| Crystal | Space group | Functional | Result |
|---|---|---|---|
| Ca2Ir2Sn | Immm | r2SCAN | volume per atom 22.2 A^3/atom |
| PuRb6I8 | R-3, rhombohedral | r2SCAN+U | shortest Pu–I distance 3.27 Å; shortest Rb–I distance 3.69 Å |
| BaPb2Sb2 | R-3m | r2SCAN+rVV10 | density of states at the Fermi energy including spin-orbit interaction 0.017 per eV per atom |
| InSc4 | I4/m, tetragonal | r2SCAN | avg. Bader vol. (Sc) 19.0 Å^3; avg. Bader vol. (In) 39.6 Å^3 |
| MnSn2Cl6 | P42/mnm | r2SCAN+U+rVV10 | electron effective mass for density of states calculations 2.0 m_e; Nc at 300 K 7.1e+19 cm⁻³; separation between the lowest conduction band and the next one of the same spin 0.01 eV; valence-band hole effective mass 1.9 m_e; density-of-states mass md* for holes 2.2 m_e; effective valence band density of states (300 K) 8.2e+19 cm⁻³ |
| MoYN3 | Cmcm, orthorhombic | r2SCAN | VB1–VB2 splitting 0.37 eV |
| Ba2La4As3O2 | I4/mmm | r2SCAN+rVV10 | intensity reflection coefficient at 450 nm 34 %; intensity reflection coefficient at 550 nm 25 %; intensity reflection coefficient at 633 nm 21 %; intensity reflection coefficient at 650 nm 20 % |
| Ga2SrGe2 | P-3m1, trigonal | r2SCAN | volume per atom 23.2 A^3/atom |
| Magnéli phase Ti9O17 | - | r2SCAN+U | avg. Bader vol. (Ti) 7.1 Å^3; avg. Bader vol. (O) 12.4 Å^3 |
| AlGa2Y | P4/mmm, tetragonal | r2SCAN | principal component of the electric field gradient at the yttrium site -1.04 ×10²¹ V/m²; EFG asymmetry parameter η at the Y site 0.00; principal component of the electric field gradient at the gallium site 7.05 ×10²¹ V/m²; EFG asymmetry parameter η at the Ga site 0.44; abs(CQ) for Ga 29.1 MHz; frequency of the uppermost Ga NQR line 15.0 MHz |
| ordered ZrBr0.5Cl1.5 | P-6m2, hexagonal | r2SCAN+rVV10 | volume per atom 22.3 A^3/atom |
| NiYB4 | I4/mmm, tetragonal | r2SCAN | density of states at the Fermi level 0.28 per eV per atom |
| C14H14N2O5 | P-1, triclinic | r2SCAN+rVV10 shifted to the HSE06 gap | 589 nm refractive index along an indicatrix axis inclined at 41° to b 1.50; 589 nm refractive index along an indicatrix axis inclined at 49° to b 1.91; refractive index for 589 nm light polarised at an angle of 47° to the a-axis 2.05 |
| Sr3Zn2Al7 | R-3m | r2SCAN | bulk resistivity times mean free path along the axis where the product is largest 27.6 ×10⁻¹⁶ Ω m² |
| RhRb3O3 | Cmcm, orthorhombic | r2SCAN | mean Bader charge on rubidium atoms 0.82 e; mean Bader charge on rhodium atoms 0.84 e; mean Bader charge on oxygen atoms -1.10 e |
| PdNa2P2O7 | C2/c, monoclinic | r2SCAN | E_above_hull 0.0 meV per atom; cohesion energy 4.86 eV per atom; crystallographic density Dx 3.50 g/cm^3 |